DFT results

formula & symmetry & case & functional & remark & result \\
\hline
orthorhombic Zr$_2$Co$_2$Ag & Immm, orthorhombic & +1.5% biaxial strain in the (001) plane, other dimensions held & PBEsol+DMFT & - & max. long-lived d moment (PM state) 0.256 μB; largest instantaneous d-electron local moment 1.463 μB; quasiparticle mass renormalisation 1.318 \\
tetragonal LaAu$_2$Ga$_2$ & I4/mmm, tetragonal & - & r2SCAN meta-GGA & without LO-TO splitting & highest optical phonon frequency at Γ 220 1/cm \\